DFT results

crystal; symmetry; measured; method; result
SC16 GaAs; Pa-3; GaAs (F-43m): formation enthalpy -71 kJ/mol, or -0.368 eV/atom (298 K); r2SCAN; ΔEf -0.3 eV per atom
rubidium palladium hydride (Rb₂PdH₆); Fm-3m; -; PBEsol; average volume per atom 17 A^3/atom
lanthanum ruthenium germanide (LaRu₂Ge); Cmcm; -; OFR2; average DOS within approximately ±0.2 eV of the Fermi level 0.682 states/eV per atom
Fe3Co4Pd3; P3m1; -; HSEsol; "average DOS within approximately ±0.2 eV of the Fermi level 0.356 states/eV per atom; near-EF spin polarization -36.65 %; largest single-site spin moment (m_max) 3.215 μ_B"